Simulation summary

At the r2SCAN level, a Ga atom (neighbours O at 1.86, 1.87 and 1.88 Å; nearest metal Zn at 2.79 Å; 1.86 Å from the defect) with the most spin in its sphere at an O vacancy (charge +1; the missing O was bonded to 1 In, 1 Ga and 1 Zn; nearest metals Zn at 1.7 Å, Ga at 1.9 Å, In at 2.7 Å, Zn at 3.3 Å and Zn at 3.3 Å) in amorphous phase of In-Ga-Zn-O with 5:1:6 cation stoichiometry (remark: a learned potential made the glass; it may ionize in a larger cell; this form is never the stable one in HSE06) shows a s-projected atomic spin population (PAW sphere) of 0.076 electrons, a p contribution to the atom's net spin in its projector augmented-wave (PAW) sphere of 0.085 electrons and a d spin density integrated over the atom's PAW sphere of 0.008 electrons.